First-principles data

PbAl2ZrO6(10-10) (P-3m1), film thickness 9.0 Å by HSEsol -> calculated electronic band gap 3.4 eV
SrYZn2Ga2(11-20) (P-3m1), film thickness 8.9 Å by HSE06 -> calculated electronic band gap 0.0 eV